MoS4W, 2D slab, +4.5% in-plane uniaxial strain perpendicular to the shortest lattice vector
functional: RPBE
electron affinity: 4.35 eV

Ga2SeTe, 2D slab, uniaxially strained by +2% along a shortest lattice vector, transverse dimensions unchanged
functional: HSE06@PBE
remark: doubtful
electron affinity: 4.28 eV

CaI8Pb3, 2D slab
functional: r²SCAN+rVV10
electron affinity: 3.48 eV

InGaSSe, sheet
functional: PBEsol
remark: doubtful
electron affinity: 3.97 eV

Pt2S2Se4Ti, 2D slab, uniaxial strain of +2% parallel to the shortest primitive vector
functional: PBE
remark: doubtful
electron affinity: 4.92 eV

antimony(III) telluride, 2D slab, εyy = +4%, other strain components zero, y in-plane and ⊥ shortest lattice vector
functional: LDA
electron affinity: 4.37 eV

tungsten telluride, 2D slab, uniaxial strain of +3% parallel to the shortest primitive vector
functional: SCAN
electron affinity: 3.82 eV

zirconium nitride chloride, 2D slab, εyy = +1.5%, other strain components zero, y in-plane and ⊥ shortest lattice vector
functional: PBE0@PBE
electron affinity: 3.95 eV

BiSb5Te9, 2D slab, +2% in-plane uniaxial strain perpendicular to the shortest lattice vector
functional: HSE06@PBE
electron affinity: 4.35 eV

CdSiCl6, sheet
functional: PBE
electron affinity: 3.86 eV

HfS2Se2Sn, 2D slab, +1% in-plane uniaxial strain perpendicular to the shortest lattice vector
functional: HSE06
remark: doubtful
electron affinity: 6.11 eV

molybdenum disulphide, 2D slab, +1.6% in-plane uniaxial strain perpendicular to the shortest lattice vector
functional: PBE
electron affinity: 4.39 eV

Ge2PtS3Se3, sheet
functional: PBE
remark: doubtful
electron affinity: 4.94 eV

indium(I) iodide, 2D slab
functional: RPBE
electron affinity: 2.37 eV

Bi2GeTe4, 2D slab, uniaxial strain of +1% parallel to the shortest primitive vector
functional: r2SCAN
remark: doubtful
electron affinity: 4.24 eV

MgO3Sn2, 2D slab, uniaxial strain of +2% parallel to the shortest primitive vector
functional: PBE
electron affinity: 2.48 eV